compound	space group	case	theory	theoretical smallest direct gap [eV]
SrIn2Se4	I422	-	WC	1.713
ordered In0.75Ga0.25S	R3m, no. 160	cell parameters taken from In3GaSe4	HSE06+D3(BJ)	1.268